[r2SCAN molecular dynamics] hafnium dioxide, O primary knock-on atom (PKA), monoclinic baddeleyite, a < b < c, β = 99°, bonded to 3 Hf, 192-atom supercell at 0 K, recoil along [0.56 1 0.7], 55° from pointing at a bonded neighbour, impact parameter 0.8 Å to the O atom 2.7 Å ahead: greatest kinetic energy of any other atom (after a recoil of 11.9 eV) = 2.6 eV, greatest kinetic energy of any other atom (after a recoil of 14.3 eV) = 3.5 eV, greatest kinetic energy of any other atom (after a recoil of 17.2 eV) = 4.0 eV, greatest kinetic energy of any other atom (after a recoil of 20.6 eV) = 3.7 eV, greatest kinetic energy of any other atom (after a recoil of 24.8 eV) = 3.5 eV, greatest kinetic energy of any other atom (after a recoil of 29.7 eV) = 4.3 eV